Calculated properties

r2SCAN+rVV10 gives the (1 0 0) VWO₄ surface in Pmn2₁ (5.6 Å film) a max. atomic spin moment ms of 1.509 μB.

r2SCAN+rVV10 gives Bi substituting for Sn in Sn2ZrF8 in C2/m (1 in 6) (remark: doubtful: differences from other cells or methods may come from unequal k-meshes, smearings or other settings) a max. atomic spin moment ms of 0.211 μB.

AM05 gives Ni2GeO4 in Fd-3m a max. atomic spin moment ms of 1.529 μB. When it is measured, the ordered moment is 2.2 μB (cubic, for Ni, 4.2 K).

r2SCAN+D3(BJ)-ATM predicts that Ta₄Al₄Mg₈SeN₁₅ in P1 has a max. atomic spin moment ms of 0.301 μB.

DFT (PBEsol) predicts that Mg2CoAs2O8 in P-1 has a max. atomic spin moment ms of 2.553 μB.

DFT (PBEsol) predicts that the (11-20) CuAgF₆ surface in R-3 (13.1 Å film) (remark: doubtful) has a max. atomic spin moment ms of 0.362 μB.

DFT-LDA predicts that OsHCl₆ in C2/m has a max. atomic spin moment ms of 1.500 μB.

HSE06 hybrid DFT predicts that the (1 0 0) CrThS₃ surface in Pnma (3.5 Å film) (remark: not the ground state) has a max. atomic spin moment ms of 3.516 μB.

mBEEF predicts that Zn₃MnTe₄ in P-42m has a max. atomic spin moment ms of 4.344 μB.

HSE06 hybrid DFT gives GaInMo₂O₈ in C2 a max. atomic spin moment ms of 0.858 μB.

r2SCAN+rVV10 gives the (010) surface of NaMn3O6 in C2/m (4.2 Å film) a max. atomic spin moment ms of 2.922 μB.

DFT (PBEsol) gives a neutral Ni antisite on the Mg site (site 1 of 3) in Ni₃Mg₅O₈ in R-3m (32-atom cell) a max. atomic spin moment ms of 1.530 μB.

DFT-LDA gives the (11-20) surface of TlCrVI6 in P312 (10.6 Å film) a max. atomic spin moment ms of 3.461 μB.

r2SCAN+rVV10 predicts that the (0 1 0) Fe₂P₂O₇ surface in P2₁/c (9.8 Å film) has a max. atomic spin moment ms of 3.534 μB.

HSE06 hybrid DFT gives In₃Au₁₂Cr in P4/mmm a max. atomic spin moment ms of 4.121 μB.

r2SCAN meta-GGA predicts that KGeVCl₆ in P312 has a max. atomic spin moment ms of 2.082 μB.